Simulation summary

monoclinic NbPbSi2Ge4 in Pm, no. 6 was studied in PBE, where its formation energy per atom equals 0.20 eV/atom.